r²SCAN+rVV10 gives Cs<sub>2</sub>Li<sub>2</sub>TiSe<sub>4</sub> (C222, orthorhombic) an E<sub>hull</sub> of 0.0 meV per atom, a cohesive energy (E<sub>coh</sub>) of 3.79 eV atom⁻¹ and a ρ of 3.99 g/cc.

r2SCAN predicts that Zr2Zn (Cmcm) has a ρλ figure of merit along the worst transport axis of 20.0 ×10⁻¹⁶ Ω m².

r2SCAN gives Ag<sub>3</sub>Zn<sub>2</sub>Ga<sub>4</sub> (P3m1, trigonal) a N_4d(E<sub>F</sub>) of Ag in states/(eV·Ag atom) of 0.044, a N_3d(E<sub>F</sub>) of Zn in states/(eV·Zn atom) of 0.006, a N_4s(E<sub>F</sub>) of Ga in states/(eV·Ga atom) of 0.11 and a N_4p(E<sub>F</sub>) of Ga in states/(eV·Ga atom) of 0.25.

r2SCAN predicts that SrLa<sub>3</sub>Ir<sub>8</sub> (R3m, rhombohedral) has a wavelength at the reflectance minimum of 670 nm and a reflectance at the local minimum of the reflection spectrum of 68 %.